At the r²SCAN level, In substituting for Ge in wurtzite-stannite Cu2HgGeS4 (Pmn21) (1 in 4) shows a ΔE_sub of -0.37 eV. According to HSE, a Si dopant on a P site (Si_{P}) in SrGe2P2 (R-3m) (1 in 14) (remark: doubtful: it includes the strain energy of another functional's geometry) has a ΔE_sub of 0.99 eV.